Simulation summary

RbBaCuCl4 [P21/m] | r²SCAN+rVV10 | effective mass of electrons: 0.47 m₀
CuAlCr4Te8 [F-43m] | r²SCAN+rVV10 | effective mass of electrons: 1.20 m₀
Cu2CaF9 [P321] | r2SCAN | effective mass of electrons: 29.00 m₀
CeCaLi2S4 [P2/m] | r2SCAN | effective mass of electrons: 27.00 m₀
La6Ge3S14 [P3] | r2SCAN | effective mass of electrons: 1.00 m₀
Na3CsI4 [Cmmm] | r²SCAN+rVV10 | effective mass of electrons: 0.33 m₀
Sr2OClF [C2/m] | r2SCAN | effective mass of electrons: 0.50 m₀
AlInF6 [R-3] | r2SCAN | effective mass of electrons: 0.62 m₀